When one added water molecule (whole or as two hydroxyls) in amorphous In-Ga oxide (In:Ga = 1:2) (Fermi level at the conduction band minimum, against water vapour) is calculated with HISS (remark: a learned potential made the glass; not checked against measurements, and a related check on crystals missed; without dispersion), the standard deviation over sites beside voids of the formation energy (charge 0, as two hydroxyls) is 0.55 eV and the standard deviation over sites beside voids of the formation energy (charge 0, as a whole molecule) is 0.33 eV.
When neutral loss of OH on electron ionization of gaseous S(OH)2 (products: S(OH)⁺ + OH + 2 e⁻) is calculated with ωB97M-V//ωB97X-D3(BJ) (remark: not checked against measurements), the 0 K thermochemical threshold energy is 12.60 eV.
We ran rev-vdW-DF2 on a pair of In2S3 monolayers isostructural with α-In2Se3 and stacked as AbBcA (lower, fourfold side down) and BaCcB (upper, fourfold side up) (site order: bottom to top, uppercase = anion) (remark: not checked against measurements; a layer's own planes slip at some shifts, so it may keep its form only by symmetry) and found that its absolute VBM position (referenced to the vacuum above) is -5.638 eV and its CB edge position vs. top vacuum level is -4.747 eV.
We ran r2SCAN+rVV10 on clean MgO(100) with adsorbed ZrCl4 (adsorbed without dissociation, 0.71/nm²) (remark: not checked against measurements; a bond of the surface opens) and found that its adsorption energy (negative if bound) is -2.42 eV.